Simulation summary

At the r²SCAN on HSE06 geometries level, a Mn–F defect pair (Mn_Ga–F_N) in gallium nitride (charge +2, spin 2, about Cs symmetry, nucleus: Ga with 4 N at 1.93 to 1.98 Å, 3.13 Å from the atom with the most spin, mean of 2 alike) shows a ⁶⁹Ga nuclear quadrupole coupling eQV_zz/h of 13.0 MHz and a net unpaired spin inside the atomic Voronoi polyhedron of 0.003 electrons.